First-principles data

When a substitutional Te impurity at the Br site in a sheet of Ge2PBr (1 out of 8) is calculated with PBEsol, the substitution energy E_sub is 1.53 eV.
We ran HSE06@PBE on a sheet of Pt4Se3S5 (remark: doubtful) and found that its ionization energy is 6.46 eV.
When ordered Hf0.25Zr0.5Ti0.25Si0.75Ge0.25 in Pm is calculated with PET-OMAD-S (machine-learned potential), the Hill-averaged shear modulus G_H is 85.72 GPa, the VRH-averaged elastic modulus E is 212.5 GPa, the highest zone-center phonon frequency of the computed cell is 406.2 1/cm, the energy relative to the composition-weighted average of HfTi3Si3Ge and HfZr3Si3Ge in their Pm forms is 13.87 meV atom⁻¹, the ν_H is 0.239 and the v_L (polycrystal) is 5.974 km s⁻¹.
We ran LDA on the (11-20) face of Al2NP in R3m (film thickness 7.0 Å) and found that its ionization energy is 5.37 eV.
We ran SCAN on Nb substituting for Ta in AlB2-type TaB2 in P6/mmm (25% Nb) and found that its DOS within ~0.4 eV of E_F is 0.311 states/eV per atom.
When a two-dimensional (2D) nanosheet of ordered W0.5Mo0.5O2 in Cm (1 ML) is calculated with r2SCAN (remark: doubtful: it includes the strain energy of another functional's geometry), the formation energy is -2.05 eV atom⁻¹.
We ran PBEsol on the (010) face of lead zinc sulfide (PbZnS2) in Cm (film thickness 3.8 Å) (remark: doubtful: the cells may differ in a second way, such as a distortion that only some of them made, so their differences needn't come from the stated change) and found that its surface formation energy is 0.11 J m-2.
When W2MoS3Se3 in Cm is calculated with SevenNet-0+D3(BJ) (machine-learned potential), the Hill-averaged shear modulus G_H is 22.68 GPa, the VRH-averaged elastic modulus E is 60.36 GPa and the ν_H is 0.331.